{"compound": "WN", "space_group": "Pnma", "method": "SG4", "mean density of states in a window of roughly ±0.2 eV centred on EF [states/eV per atom]": 0.399}